DFT results

| compound | space group | system | theory | conductivity effective mass at an electron concentration of 10²⁰ cm⁻³ and 300 K [m₀] | n-type PF_max (300 K, τ = 10 fs) [μW/(cm K²)] | n-type PF_max (best axis, 300 K, τ = 10 fs) [μW/(cm K²)] | transport effective mass of holes for p = 10²⁰ cm⁻³ at 300 K [m₀] | power factor S²σ at optimal hole doping at 300 K for a relaxation time of 10 fs [μW/(cm K²)] | peak thermoelectric power factor (PF) for holes along the most favourable axis at 300 K with a constant relaxation time of 10 fs [μW/(cm K²)] |
|---|---|---|---|---|---|---|---|---|---|
| FeSbSe | P2$_{1}$/c, No. 14 | temperature: 300, doping: 20 | r2SCAN with spin-orbit coupling | 3.13 | 19.4 | 26.6 | 1.89 | 19.0 | 28.7 |